Simulation summary

Task: estimate the rev-vdW-DF2 result for the band of the bend of OH bonded to Si (mixed with the Si-O stretch of OH bonded to Si; motion of the slab's own bonds; the 3rd highest in wavenumber of 3 such; one mode per cell) at the reacting site before the step O-Ru(C5H5)(CO)2* + H2O → O-Ru(OH)(CO)2* + CpH (earlier: RuCpEt(CO)2 binds at O-H and loses Et as C2H6) on hydroxylated α-cristobalite SiO2(101) (single silanols, 4.9 OH/nm²) (simulation cell of 1.6 nm²) (remark: not checked against measurements).
Answer: per-cell infrared absorption intensity for light polarized normal to the surface 33 km/mol